{"compound": "pyrochlore V2Lu2O7", "system": "u: 2.7, bands: r2scan, kelvin: 600", "method": "r2SCAN+DMFT on the frontier bands at 600 K with U = 2.7 eV, paramagnetic", "long-time local moment m_z (frontier-band DMFT, PM phase) [μ_B]": 1}